DFT results

We ran DFT-HSE06 on the (010) surface plane of C1 V3 in Pnma, orthorhombic (t_film = 9.8 Å) and found that its average DOS within approximately ±0.2 eV of the Fermi level is 0.470 states/eV per atom.
When La2 Sb1 in I4/mmm, tetragonal is calculated with DFT-r2SCAN, the lattice constant a is 4.655 angstrom, the lattice parameter c is 18.29 angstrom, the ρ is 6.696 g/cm^3, the average nearest-neighbor distance ⟨d_NN⟩ is 3.327 angstrom and the shortest interatomic distance d_min is 3.291 angstrom. In the lab, it shows a = 4.626, c = 18.06 Å (powder, 298 K, X-ray diffraction) and a density of 6.87 g/cm³ (298 K, X-ray density).
We ran r2SCAN+rVV10 on the (010) surface plane of Al4 Cu1 Ni2 in Amm2, orthorhombic (t_film = 4.1 Å) and found that its E_vac − E_F is 4.34 eV.
When the (100) surface plane of Nb8 Ni1 in I4/mmm, tetragonal (t_film = 9.6 Å) is calculated with HISS, the calculated band gap is 0.00 eV.
When a (001)-oriented film of Al1 Bi1 O3 (thickness ≈ 10 Å, indices referred to the ordered cell, La substituted for the outermost Bi) is calculated with DFT-PBEsol, the average nearest-neighbor distance ⟨d_NN⟩ is 1.850 angstrom, the height difference Δz between the highest and lowest atoms is 8.216 angstrom and the shortest interatomic distance between a substituted site and the remainder of the film is 2.184 angstrom.
We ran DFT-r2SCAN on a neutral Y vacancy defect (v_Y) in Co1 Ge1 Y1 in P4/nmm, tetragonal (vs. pure elements, 24 atoms/cell) and found that its ΔE_f is 3.21 eV.
When the (100) surface plane of Ag1 K2 Se4 V1 in Fddd, orthorhombic (t_film = 5.9 Å) is calculated with HISS, the electron affinity is 3.09 eV.
We ran HSE12 on a 2D sheet of I2 O1 Th1 in R3m, rhombohedral (4L) and found that its calculated band gap is 2.76 eV.
We ran AM05 on the (100) surface plane of La1 Pd1 Rh1 Si2 in I-4m2, tetragonal (t_film = 8.3 Å) and found that its E_vac − E_F is 3.69 eV.
When a 2D sheet of Se3 Te1 Zr2 is calculated with DFT-r2SCAN, the electron affinity is 5.07 eV.
We ran DFT-PBEsol on a neutral vanadium vacancy defect (Va_V) (next to 6 O) in F4 Mg1 O4 V3 in Pm, monoclinic (24-atom supercell) and found that its reflectivity at 589 nm is 9.200 %, its n at 589 nm is 1.693, its k (589 nm) is 0.454, its n at 193 nm is 1.840 and its k (193 nm) is 0.882.
We ran DFT-r2SCAN on a (100) film of CuNb2O6 (about 11 Å thick (on the ordered crystal's own axes), with Se for the outermost O) and found that its E_vac − E_F is 5.69 eV.
We ran DFT-PBEsol on Mn2 Ni4 Zn3 in C2/m, monoclinic and found that its ΔE_f is -0.14 eV per atom.
We ran r2SCAN+SOC on Hg substituting for Cu in CuHf2Bi3 in P-4m2 (1 in 4) and found that its average DOS within approximately ±0.4 eV of the Fermi level is 0.503 states/eV per atom.
We ran DFT (LDA) on the (11-20) surface plane of C2 S1 Si1 Ti4 in P-6m2, hexagonal (t_film = 7.7 Å) and found that its average DOS within approximately ±0.2 eV of the Fermi level is 0.550 states/eV per atom.
We ran WC on the (100) surface of PtSiS in Pca21 (11.5 Å film) (remark: doubtful: the k-points may have missed a band edge, or a crossing of bands) and found that its electron affinity is 4.82 eV.
When the (010) surface plane of double perovskite Sr2LuBiO6 (t_film = 8.9 Å) is calculated with HSE12s+SOC, the calculated band gap is 2.59 eV.
When the (001) surface plane of Ag2 Mg4 Sr1 in P42/mnm, tetragonal (t_film = 4.6 Å) is calculated with HSE12s, the calculated band gap is 0.00 eV.
We ran WC on Al8 Y1 Zr3 in P3m1, trigonal and found that its average DOS within approximately ±0.4 eV of the Fermi level is 0.426 states/eV per atom.
When a sheet of Te2As2S in R-3m (2 layers) is calculated with r2SCAN+rVV10, the CBM effective mass is 0.09 mₑ.
We ran PBEsol+DMFT on 1T-vanadium dibromide (remark: not the ground state) and found that its largest long-lived d-shell local moment in the paramagnetic state is 2.993 μ_B and its largest instantaneous d-shell magnetic moment is 3.076 μ_B.
When Ag3 Au2 In1 in P1, triclinic is calculated with DFT-r2SCAN, the Au–neighbour distance averaged over the 12 closest atoms is 2.943 angstrom.
When substitutional Ir on the Rh site (Ir_Rh) in Mn3 Rh2 Se8 in C2/m, monoclinic (sublattice concentration 1/4) is calculated with DFT-r2SCAN (remark: not the ground state), the substitution energy E_sub is 0.54 eV.
When substitutional C on the Ge site (C_Ge) (next to 2 Ge and 2 Si) in Ge4 Si5 Sn3 in Pm, monoclinic (sublattice concentration 1/8) is calculated with DFT-HSE06, the average DOS within approximately ±0.4 eV of the Fermi level is 0.068 states/eV per atom.
When substitutional W on the Nb site (W_Nb) in niobium digermanide in P3212, trigonal (sublattice concentration 1/9) is calculated with DFT-HSE06 (remark: doubtful: it includes the strain energy of another functional's geometry), the substitution energy E_sub is 1.57 eV.
When a neutral Ga antisite on the As site (Ga_As) (site 2 of 3) in Al2 As3 Ga4 P3 in Pm, monoclinic (vs. pure elements, 24 atoms/cell) is calculated with DFT-r2SCAN (remark: doubtful), the ΔE_f is 2.06 eV.
When Co1 Ni1 Si2 Yb1 in F222, orthorhombic is calculated with HSEsol (remark: doubtful), the average DOS within approximately ±0.4 eV of the Fermi level is 0.434 states/eV per atom.
We ran DFT-PBEsol on Fe substituting for Sn in SnS2 in Fd-3m (6.25% Fe) and found that its total spin magnetic moment of the cell is 2 μ_B and its maximum local spin moment is 1.699 μ_B.
We ran DFT-HSE06 on a neutral Sn vacancy (site 2 of 3) in AuSn4Sb3 in Pmn21 (32-atom cell) (remark: doubtful: a label or description may not fit the structure that was computed) and found that its average DOS within approximately ±0.4 eV of the Fermi level is 0.278 states/eV per atom.
We ran DFT-PBEsol on nickel(II) diselenite in C2/c, monoclinic and found that its maximum local spin moment is 1.549 μ_B.
We ran PET-OMAD-S (machine-learned potential) on Ge4 Li4 Lu1 Pt4 Y3 in P-43m, cubic and found that its ΔE_f is -0.85 eV per atom.
When Br6 Cs1 Mn2 Rb1 in P-6m2, hexagonal is calculated with DFT (LDA) (remark: not the ground state), the CBM effective mass is 1.42 mₑ.